Computed values

Formula & Symmetry & Case & Method & Result & observed \\
\hline
Ir1 O6 Y3 & R-3, #148 & (21-31) face & r2SCAN+rVV10 & electron work function 4.37 eV & - \\
In1 Li1 S4 Zn2 & I-4, #82 & - & r2SCAN+rVV10 & bulk elastic modulus 61 GPa & - \\
Fe1 Ga1 Mn4 & C2/m, #12 & - & r²SCAN & bulk elastic modulus 99 GPa & - \\
N4 Zr3 & Fd-3m, #227 & - & r²SCAN & high-frequency dielectric constant ε$_{∞}$ 8.93; lowest optical phonon frequency at Γ 78 cm⁻¹; highest Γ-point phonon frequency including LO–TO splitting 784 cm⁻¹ & - \\
W4SbAs2Se8 & P-1 & (001) surface & r2SCAN+D4 & valence band maximum below the vacuum level 4.94 eV & - \\
Al3 C8 N2 Si7 & P-4m2, #115 & single copper impurity atom & r²SCAN & solution energy of Cu relative to its pure element 0.84 eV; enthalpy of solution of Cu at saturation 1.00 eV; lattice volume change per dissolved copper atom 6.5 Å^3; solution enthalpy difference (at saturation minus from the element) 0.16 eV & - \\
Sn1 Te1 & I4/m, #87 & - & r2SCAN+rVV10 & bulk elastic modulus 23 GPa & Sn1 Te1 (cubic, Fm-3m): bulk modulus 43.5 GPa (300 K) \\
Bi2 Lu1 O8 Sc1 & C2/c, #15 & (22-1) face & HSE06, as a correction to r2SCAN & ionization energy I from DFT-HSE06 8.42 eV; HSE06 electron affinity 6.08 eV & - \\
Al4 As11 In8 Sb1 & Pm, #6 & - & a fit to the RPA's screening (on r2SCAN's bands) & screening parameter 1.15 Å⁻¹ & - \\
Be1 O2 Zn1 & I-42d, #122 & - & r²SCAN & E$_{form}$ -2.26 eV per atom & - \\
B24 K1 La3 & Im-3m, #229 & hydrogen at an interstitial site & r²SCAN & binding energy of a single interstitial H atom -1.45 eV; ΔV on adding one H atom 3.5 Å^3; ΔM$_{tot}$ of the cell on adding one H atom 0.00 μB & - \\
O16 Sr6 Ti2 V3 & I4/mmm, #139 & - & SCAN & E$_{form}$ -3.22 eV per atom & - \\
ZnHfN2 & P3m1 & neutral N vacancy & r²SCAN & vacancy-induced change in total magnetic moment 0.00 μB & - \\
Tl2SrTe2 & R-3m & start: r²SCAN & G₀W₀@r2SCAN & minimum direct band gap E$_{g}$ (G0W0 on r2SCAN) 2.34 eV; energy of the minimum direct gap above E$_{g}$ in r²SCAN-based G₀W₀ 0.41 eV & - \\
Au2 Pt1 Zr1 & Pmmn, #59 & (201) face & r²SCAN & electron work function 4.63 eV & - \\
Ba2LuHfHO5 & P4/mmm & - & r²SCAN & net magnetization 0.00 μB/atom & - \\
In1 Ni1 Sb2 & I-42d, #122 & - & HSE06+D3 & net magnetization 0.00 μB/atom & - \\
Al1 Be1 Cu1 Te4 Zn1 & I-4, #82 & - & r2SCAN+rVV10 & E$_{form}$ -0.44 eV per atom & - \\
Ca1 Sn2 Te3 & P4/mmm, #123 & neutral vacant calcium site, μ_Ca at the Ca-rich limit & r²SCAN & ΔE$_{f}$ 3.35 eV & - \\
Mo1 Si2 Ti1 Zr2 & P-4m2, #115 & (112) face & r²SCAN & electron work function 3.84 eV & - \\
As1 Ge1 Se1 & Pnna, #52 & - & r2SCAN+rVV10 & modulus of rigidity (G) 17 GPa; E 43 GPa & - \\
Ag4 Ga4 Hf1 Sc7 & P-43m, #215 & - & r²SCAN & net magnetization 0.11 μB/atom & - \\
Ir3 Y4 & I-43d, #220 & - & r²SCAN & ρ$_{calc}$ 9.87 g/cm^3; formation energy ΔE$_{cp}$ relative to the most competing phases 84 meV/atom; cohesion energy 6.18 eV per atom; density of states at the Fermi energy 0.46 per eV per atom & - \\
WNi3 & I4/mmm & - & r²SCAN & net magnetization 0.00 μB/atom & - \\